Computed values

- amorphous multicomponent oxide with In, Ga and Zn cations in a mole ratio of 4:2:3, O atom (bonded to 2 In and 2 Ga; 3.67 Å from the defect) at interstitial H (charge -1; as a hydroxyl; nearest metals Zn at 2.3 Å, Zn at 2.5 Å, Zn at 2.7 Å, In at 2.7 Å and In at 2.8 Å): r2SCAN (remark: such values missed their lab check; a learned potential made the glass; it may ionize in a larger cell; metals trap two of the electrons, and in HSE06 such forms are almost never as stable as charge +1; the sign means little, as η is near 1) ¹⁷O quadrupolar coupling constant C_Q 2.48 MHz, asymmetry parameter η of the electric field gradient tensor 0.92
- amorphous multicomponent oxide with In, Ga and Zn cations in a mole ratio of 1:3:2, O atom (bonded to 1 In, 1 Ga and 1 Zn; 3.14 Å from the defect) at interstitial H (charge +1; as a hydroxyl; nearest metals Ga at 2.4 Å, In at 2.7 Å, In at 2.7 Å, Ga at 3.0 Å and Zn at 3.3 Å): r2SCAN (remark: such values missed their lab check; a learned potential made the glass) ¹⁷O quadrupolar coupling constant C_Q 6.12 MHz, asymmetry parameter η of the electric field gradient tensor 0.28
- low-density a-InGaZnO4 model with ρ = 5.53 g·cm⁻³, O atom (neighbours Ga at 1.90 Å (which has 4 O), Ga at 1.95 Å (4 O), Zn at 2.09 Å (4 O), In at 2.31 Å (4 O); 2.86 Å from the defect) at an O vacancy (charge +2; the missing O was bonded to 1 In and 2 Ga; nearest metals In at 2.1 Å, Ga at 2.6 Å, Ga at 2.6 Å, In at 3.3 Å and Zn at 3.4 Å): LAK on r²SCAN geometries (remark: such values missed their lab check; a learned potential made the glass; the sign means little, as η is near 1) ¹⁷O quadrupolar coupling constant C_Q -2.18 MHz, asymmetry parameter η of the electric field gradient tensor 0.97
- amorphous multicomponent oxide with In, Ga and Zn cations in a mole ratio of 2:1:1, O atom (bonded to 2 In and 1 Ga at 1.81 to 2.12 Å), defect-free, quenched sample 6: HSE06 on r²SCAN geometries (remark: such values missed their lab check; a learned potential made the glass) ¹⁷O quadrupolar coupling constant C_Q 5.84 MHz